First-principles data

compound & case & functional & remark & E$_{seg}$ at the most stable site vs. the same site type in bulk CuAl$_2$ (negative if bound) [eV] \\
\hline
Ti substituting for Cu at the Σ5 (310)[001] symmetric tilt grain boundary in θ-CuAl2 & boundary loaded with 1.1 solute atoms per nm² & r2SCAN & not checked against measurements; may include another fault beside the boundary; a lower, rearranged form isn't counted & -0.47 \\